DFT results

We ran HSE06 ΔSCF on r²SCAN+rVV10 geometries on a Ga atom (in C2H6GaO; bonded to C and O, and to 2 O of the surface) of the adsorbed product of the step O-GaEt2* + H2O → O-GaEt(OH)* + C2H6 (earlier: GaEt3 binds at O-H and loses Et as C2H6) on a-InGaZnO4 (6.9 OH/nm²) (surface concentration Γ = 0.86 nm⁻²) (remark: not checked against measurements; one small patch, and a learned potential made the glass; the surface is metastable, as it has a lower form; the product may have lower forms) and found that its core-level Ga 2p3/2 binding-energy shift (relative to Ga bonded to 3 C in gaseous GaEt3) is -0.34 eV.